Calculated properties

When Sc2Si4Ti3(031) in Pnma, #62 is calculated with r2SCAN, the surface energy is 1.89 J/m^2.
When O4RuZn(010) in P2/c, #13 is calculated with r2SCAN, the surface energy is 0.59 J/m^2.